Computed values

According to r2SCAN+rVV10, B-substituted wurtzite Ga<sub>0.75</sub>Sc<sub>0.25</sub>N (16.7% cation-site substitution) (stress-free, one quasi-random Ga28Sc12B8N48 cell, uniform polarization reversal through the layered hexagonal structure) (remark: this method missed its lab check; real films switch at far lower fields) has a forward intrinsic coercive field (maximum-slope estimate from the switching path) of 25.9 MV/cm and an E<sub>c</sub>,int from the path's maximum slope, backward direction of 25.3 MV/cm. At the r2SCAN+rVV10 level, polar orthorhombic (Pca21) ZrO<sub>2</sub> with La on 3.12% of the cation sites and F on 1.56% of the anion sites (stress-free, one quasi-random Zr31LaO63F cell, uniform polarization reversal with the polar and spacer layers swapping roles) (remark: this method missed its lab check; real films switch at far lower fields) shows a forward intrinsic coercive field (maximum-slope estimate from the switching path) of 9.8 MV/cm and an E<sub>c</sub>,int from the path's maximum slope, backward direction of 8.3 MV/cm. According to DFT-LDA, cation-codoped polar orthorhombic HfO<sub>2</sub> containing Gd (12.5% of cation sites) and Ta (12.5% of cation sites) (stress-free, one quasi-random Hf24Gd4Ta4O64 cell, uniform polarization reversal with oxygen crossing the cation planes, through Pbcm) (remark: the same calculation in r2SCAN+rVV10 missed its lab check; real films switch at far lower fields) has a forward intrinsic coercive field (maximum-slope estimate from the switching path) of 17.5 MV/cm and an E<sub>c</sub>,int from the path's maximum slope, backward direction of 18.6 MV/cm. According to r2SCAN+rVV10, Pca2₁ Hf<sub>0.5</sub>Zr<sub>0.5</sub>O<sub>2</sub> with 3.12% Zn on cation sites, compensated by vacancies on 1.56% of O sites (stress-free, one quasi-random Zr16Hf15ZnO63 cell, uniform polarization reversal through the tetragonal structure) (remark: this method missed its lab check; real films switch at far lower fields) has a forward intrinsic coercive field (maximum-slope estimate from the switching path) of 10.9 MV/cm and an E<sub>c</sub>,int from the path's maximum slope, backward direction of 10.3 MV/cm. According to r2SCAN meta-GGA, Mg-Ti co-doped wurtzite GaN with 4.17% Mg and 4.17% Ti on the cation sites (stress-free, one quasi-random Ga44Mg2Ti2N48 cell, uniform polarization reversal through the layered hexagonal structure) (remark: the same calculation in r2SCAN+rVV10 missed its lab check; real films switch at far lower fields) has a forward intrinsic coercive field (maximum-slope estimate from the switching path) of 37.1 MV/cm and an E<sub>c</sub>,int from the path's maximum slope, backward direction of 36.6 MV/cm. According to r2SCAN+rVV10, La-substituted wurtzite Al<sub>0.67</sub>Sc<sub>0.33</sub>N (8.33% cation-site substitution) ((0001) film at +3% biaxial strain, one quasi-random Al28Sc16La4N48 cell, uniform polarization reversal through the layered hexagonal structure) (remark: this method missed its lab check; real films switch at far lower fields) has a forward intrinsic coercive field (maximum-slope estimate from the switching path) of 16.0 MV/cm and an E<sub>c</sub>,int from the path's maximum slope, backward direction of 16.7 MV/cm. At the DFT-LDA level, germanium-doped ZrO<sub>2</sub> in the polar Pca2_1 phase, Ge on 6.25% of cation sites ((001) film at +2% biaxial strain, one quasi-random Zr30Ge2O64 cell, uniform polarization reversal with oxygen crossing the cation planes, through Pbcm) (remark: the same calculation in r2SCAN+rVV10 missed its lab check; real films switch at far lower fields) shows a forward intrinsic coercive field (maximum-slope estimate from the switching path) of 17.5 MV/cm and an E<sub>c</sub>,int from the path's maximum slope, backward direction of 17.8 MV/cm. At the r2SCAN meta-GGA level, Y-substituted wurtzite Al<sub>0.83</sub>Sc<sub>0.17</sub>N (16.7% cation-site substitution) (stress-free, one quasi-random Al32Sc8Y8N48 cell, uniform polarization reversal through the layered hexagonal structure) (remark: the same calculation in r2SCAN+rVV10 missed its lab check; real films switch at far lower fields) shows a forward intrinsic coercive field (maximum-slope estimate from the switching path) of 19.3 MV/cm and an E<sub>c</sub>,int from the path's maximum slope, backward direction of 21.6 MV/cm. According to DFT (PBEsol), polar orthorhombic (Pca21) Hf0.5Zr0.5O2 with Ti on 6.25% of the cation sites ((001) film at 0% biaxial strain, one quasi-random Hf15Zr15Ti2O64 cell, uniform polarization reversal with the polar and spacer layers swapping roles) (remark: the same calculation in r2SCAN+rVV10 missed its lab check; real films switch at far lower fields) has a forward intrinsic coercive field (maximum-slope estimate from the switching path) of 13.0 MV/cm and an E<sub>c</sub>,int from the path's maximum slope, backward direction of 12.5 MV/cm. According to r2SCAN meta-GGA, Pca2₁ Hf<sub>0.5</sub>Zr<sub>0.5</sub>O<sub>2</sub> with 6.25% Y on cation sites, compensated by vacancies on 1.56% of O sites ((111) film at +2% biaxial strain, one quasi-random Hf15Zr15Y2O63 cell, uniform polarization reversal with the polar and spacer layers swapping roles) (remark: the same calculation in r2SCAN+rVV10 missed its lab check; real films switch at far lower fields) has a forward intrinsic coercive field (maximum-slope estimate from the switching path) of 7.2 MV/cm and an E<sub>c</sub>,int from the path's maximum slope, backward direction of 6.0 MV/cm. According to DFT (PBEsol), B-substituted wurtzite AlN (8.33% cation-site substitution) ((0001) film at -2% biaxial strain, one quasi-random Al44B4N48 cell, uniform polarization reversal through the layered hexagonal structure) (remark: the same calculation in r2SCAN+rVV10 missed its lab check; real films switch at far lower fields) has a forward intrinsic coercive field (maximum-slope estimate from the switching path) of 43.0 MV/cm and an E<sub>c</sub>,int from the path's maximum slope, backward direction of 43.2 MV/cm. According to r2SCAN+rVV10, Gd-substituted wurtzite GaN (8.33% cation-site substitution) ((0001) film at +1% biaxial strain, one quasi-random Ga44Gd4N48 cell, uniform polarization reversal through the layered hexagonal structure) (remark: this method missed its lab check; real films switch at far lower fields) has a forward intrinsic coercive field (maximum-slope estimate from the switching path) of 38.4 MV/cm and an E<sub>c</sub>,int from the path's maximum slope, backward direction of 38.4 MV/cm. At the DFT (PBEsol) level, cerium-doped ZrO<sub>2</sub> in the polar Pca2_1 phase, Ce on 6.25% of cation sites ((111) film at -2% biaxial strain, one quasi-random Zr30Ce2O64 cell, uniform polarization reversal with the polar and spacer layers swapping roles) (remark: the same calculation in r2SCAN+rVV10 missed its lab check; real films switch at far lower fields) shows a forward intrinsic coercive field (maximum-slope estimate from the switching path) of 5.9 MV/cm and an E<sub>c</sub>,int from the path's maximum slope, backward direction of 5.9 MV/cm. At the r2SCAN meta-GGA level, Y-substituted wurtzite AlN (25% cation-site substitution) (stress-free, one quasi-random Al36Y12N48 cell, uniform polarization reversal through the layered hexagonal structure) (remark: the same calculation in r2SCAN+rVV10 missed its lab check; real films switch at far lower fields) shows a forward intrinsic coercive field (maximum-slope estimate from the switching path) of 28.2 MV/cm and an E<sub>c</sub>,int from the path's maximum slope, backward direction of 25.7 MV/cm. At the r2SCAN meta-GGA level, cation-codoped polar orthorhombic HfO<sub>2</sub> containing La (12.5% of cation sites) and W (6.25% of cation sites) (stress-free, one quasi-random Hf26La4W2O64 cell, uniform polarization reversal with the polar and spacer layers swapping roles) (remark: the same calculation in r2SCAN+rVV10 missed its lab check; another path to the same state is lower; real films switch at far lower fields) shows a forward intrinsic coercive field (maximum-slope estimate from the switching path) of 6.8 MV/cm and an E<sub>c</sub>,int from the path's maximum slope, backward direction of 5.2 MV/cm. At the r2SCAN+rVV10 level, polar orthorhombic (Pca21) Hf<sub>0.5</sub>Zr<sub>0.5</sub>O<sub>2</sub> with Al on 12.5% of the cation sites and F on 6.25% of the anion sites (stress-free, one quasi-random Hf14Zr14Al4O60F4 cell, uniform polarization reversal with oxygen crossing the cation planes, through Pbcm) (remark: this method missed its lab check; a more distorted form of the stress-free polar phase is lower; real films switch at far lower fields) shows a forward intrinsic coercive field (maximum-slope estimate from the switching path) of 20.0 MV/cm and an E<sub>c</sub>,int from the path's maximum slope, backward direction of 15.8 MV/cm. According to r2SCAN+rVV10, wz-Zn<sub>0.67</sub>Mg<sub>0.33</sub>O with Ge and compensating vacancies on 2.08% and 2.08% of the cation lattice sites, respectively (stress-free, one quasi-random Zn30Mg16GeO48 cell, uniform polarization reversal through the layered hexagonal structure) (remark: this method missed its lab check; real films switch at far lower fields) has a forward intrinsic coercive field (maximum-slope estimate from the switching path) of 10.2 MV/cm and an E<sub>c</sub>,int from the path's maximum slope, backward direction of 7.6 MV/cm. According to r2SCAN+rVV10, cation-codoped polar orthorhombic ZrO<sub>2</sub> containing Sc (12.5% of cation sites) and Nb (12.5% of cation sites) (stress-free, one quasi-random Zr24Sc4Nb4O64 cell, uniform polarization reversal with the polar and spacer layers swapping roles) (remark: this method missed its lab check; another path to the same state is lower; real films switch at far lower fields) has a forward intrinsic coercive field (maximum-slope estimate from the switching path) of 12.8 MV/cm and an E<sub>c</sub>,int from the path's maximum slope, backward direction of 12.8 MV/cm. According to DFT (PBEsol), Pca2₁ ZrO<sub>2</sub> with 6.25% Al on cation sites, compensated by vacancies on 1.56% of O sites (stress-free, one quasi-random Zr30Al2O63 cell, uniform polarization reversal with oxygen crossing the cation planes, through Pbcm) (remark: the same calculation in r2SCAN+rVV10 missed its lab check; real films switch at far lower fields) has a forward intrinsic coercive field (maximum-slope estimate from the switching path) of 16.0 MV/cm and an E<sub>c</sub>,int from the path's maximum slope, backward direction of 13.1 MV/cm. At the DFT (PBEsol) level, polar orthorhombic (Pca21) ZrO2 with Bi on 18.8% of the cation sites and compensating vacancies on 4.69% of the O sites (stress-free, one quasi-random Zr26Bi6O61 cell, uniform polarization reversal with oxygen crossing the cation planes, through Pbcm) (remark: the same calculation in r2SCAN+rVV10 missed its lab check; a more distorted form of the stress-free polar phase is lower; real films switch at far lower fields) shows a forward intrinsic coercive field (maximum-slope estimate from the switching path) of 15.8 MV/cm and an E<sub>c</sub>,int from the path's maximum slope, backward direction of 10.7 MV/cm. According to r2SCAN+rVV10, polar orthorhombic (Pca21) ZrO<sub>2</sub> with Sc on 12.5% of the cation sites and F on 6.25% of the anion sites (stress-free, one quasi-random Zr28Sc4O60F4 cell, uniform polarization reversal with the polar and spacer layers swapping roles) (remark: this method missed its lab check; real films switch at far lower fields) has a forward intrinsic coercive field (maximum-slope estimate from the switching path) of 12.9 MV/cm and an E<sub>c</sub>,int from the path's maximum slope, backward direction of 6.5 MV/cm. According to DFT-LDA, polar orthorhombic (Pca21) Hf<sub>0.5</sub>Zr<sub>0.5</sub>O<sub>2</sub> with Y on 6.25% of the cation sites and F on 3.12% of the anion sites (stress-free, one quasi-random Hf15Zr15Y2O62F2 cell, uniform polarization reversal with the polar and spacer layers swapping roles) (remark: the same calculation in r2SCAN+rVV10 missed its lab check; real films switch at far lower fields) has a forward intrinsic coercive field (maximum-slope estimate from the switching path) of 12.6 MV/cm and an E<sub>c</sub>,int from the path's maximum slope, backward direction of 8.8 MV/cm. At the r2SCAN+rVV10 level, zirconium-doped HfO<sub>2</sub> in the polar Pca2_1 phase, Zr on 25% of cation sites (stress-free, one quasi-random Hf24Zr8O64 cell, uniform polarization reversal with the polar and spacer layers swapping roles) (remark: this method missed its lab check; another path to the same state is lower; real films switch at far lower fields) shows a forward intrinsic coercive field (maximum-slope estimate from the switching path) of 17.4 MV/cm and an E<sub>c</sub>,int from the path's maximum slope, backward direction of 17.3 MV/cm. According to r2SCAN+rVV10, polar orthorhombic (Pca21) Hf<sub>0.5</sub>Zr<sub>0.5</sub>O<sub>2</sub> with Gd on 6.25% of the cation sites and F on 3.12% of the anion sites (stress-free, one quasi-random Hf15Zr15Gd2O62F2 cell, uniform polarization reversal with the polar and spacer layers swapping roles) (remark: this method missed its lab check; real films switch at far lower fields) has a forward intrinsic coercive field (maximum-slope estimate from the switching path) of 12.9 MV/cm and an E<sub>c</sub>,int from the path's maximum slope, backward direction of 8.7 MV/cm. At the r2SCAN+rVV10 level, wurtzite GaN with Sc on 29.2% of the cation sites (stress-free, one quasi-random Ga34Sc14N48 cell, uniform polarization reversal through the layered hexagonal structure) (remark: this method missed its lab check; real films switch at far lower fields) shows a forward intrinsic coercive field (maximum-slope estimate from the switching path) of 23.0 MV/cm and an E<sub>c</sub>,int from the path's maximum slope, backward direction of 22.9 MV/cm. At the DFT-LDA level, B-substituted wurtzite Ga<sub>0.75</sub>Sc<sub>0.25</sub>N (8.33% cation-site substitution) (stress-free, one quasi-random Ga32Sc12B4N48 cell, uniform polarization reversal through the layered hexagonal structure) (remark: the same calculation in r2SCAN+rVV10 missed its lab check; real films switch at far lower fields) shows a forward intrinsic coercive field (maximum-slope estimate from the switching path) of 23.3 MV/cm and an E<sub>c</sub>,int from the path's maximum slope, backward direction of 27.4 MV/cm. According to r2SCAN+rVV10, Gd-substituted wurtzite GaN (16.7% cation-site substitution) ((0001) film at +1% biaxial strain, one quasi-random Ga40Gd8N48 cell, uniform polarization reversal through the layered hexagonal structure) (remark: this method missed its lab check; real films switch at far lower fields) has a forward intrinsic coercive field (maximum-slope estimate from the switching path) of 34.9 MV/cm and an E<sub>c</sub>,int from the path's maximum slope, backward direction of 35.0 MV/cm. According to DFT-LDA, Pca2₁ Hf<sub>0.5</sub>Zr<sub>0.5</sub>O<sub>2</sub> with 6.25% La on cation sites, compensated by vacancies on 1.56% of O sites ((001) film at -1% biaxial strain, one quasi-random Hf15Zr15La2O63 cell, uniform polarization reversal with oxygen crossing the cation planes, through Pbcm) (remark: the same calculation in r2SCAN+rVV10 missed its lab check; real films switch at far lower fields) has a forward intrinsic coercive field (maximum-slope estimate from the switching path) of 18.1 MV/cm and an E<sub>c</sub>,int from the path's maximum slope, backward direction of 17.8 MV/cm. According to r2SCAN meta-GGA, cation-codoped polar orthorhombic Hf<sub>0.5</sub>Zr<sub>0.5</sub>O<sub>2</sub> containing Sc (3.12% of cation sites) and Ta (3.12% of cation sites) (stress-free, one quasi-random Hf15Zr15ScTaO64 cell, uniform polarization reversal with oxygen crossing the cation planes, through Pbcm) (remark: the same calculation in r2SCAN+rVV10 missed its lab check; real films switch at far lower fields) has a forward intrinsic coercive field (maximum-slope estimate from the switching path) of 16.6 MV/cm and an E<sub>c</sub>,int from the path's maximum slope, backward direction of 16.6 MV/cm. According to DFT (PBEsol), Gd-substituted wurtzite Ga<sub>0.75</sub>Sc<sub>0.25</sub>N (12.5% cation-site substitution) (stress-free, one quasi-random Ga30Sc12Gd6N48 cell, uniform polarization reversal through the layered hexagonal structure) (remark: the same calculation in r2SCAN+rVV10 missed its lab check; real films switch at far lower fields) has a forward intrinsic coercive field (maximum-slope estimate from the switching path) of 17.0 MV/cm and an E<sub>c</sub>,int from the path's maximum slope, backward direction of 17.5 MV/cm. According to DFT-LDA, wurtzite AlN with Sc on 25% of the cation sites ((0001) film at +2% biaxial strain, one quasi-random Al36Sc12N48 cell, uniform polarization reversal through the layered hexagonal structure) (remark: the same calculation in r2SCAN+rVV10 missed its lab check; real films switch at far lower fields) has a forward intrinsic coercive field (maximum-slope estimate from the switching path) of 14.1 MV/cm and an E<sub>c</sub>,int from the path's maximum slope, backward direction of 13.7 MV/cm. At the r2SCAN meta-GGA level, Pca2₁ Hf<sub>0.5</sub>Zr<sub>0.5</sub>O<sub>2</sub> with 3.12% Mg on cation sites, compensated by vacancies on 1.56% of O sites ((001) film at -1% biaxial strain, one quasi-random Zr16Hf15MgO63 cell, uniform polarization reversal with oxygen crossing the cation planes, through Pbcm) (remark: the same calculation in r2SCAN+rVV10 missed its lab check; real films switch at far lower fields) shows a forward intrinsic coercive field (maximum-slope estimate from the switching path) of 17.0 MV/cm and an E<sub>c</sub>,int from the path's maximum slope, backward direction of 17.0 MV/cm.